Crystal	Case	Functional	Remark	Shortest edge of the pseudocubic cell [Å]	Middle edge of the pseudocubic cell [Å]	Longest edge of the pseudocubic cell [Å]
tetragonal (P42/nmc) HfO2:Cd with Cd at a cation-site fraction of 6.25% and compensating V_O at an O-site fraction of 3.12%	zero stress, one Hf30Cd2O62 special quasirandom structure (SQS)	DFT-LDA	not checked against measurements; the tetragonal cell is distorted, and is tetragonal only on average	5.041	5.042	5.079
orthorhombic antipolar polymorph of HfO2 with Pbca symmetry	coherent with the (101) plane of the polar phase at -2% biaxial strain, in its own most stable orientation	r²SCAN	not checked against measurements	4.929	5.050	5.224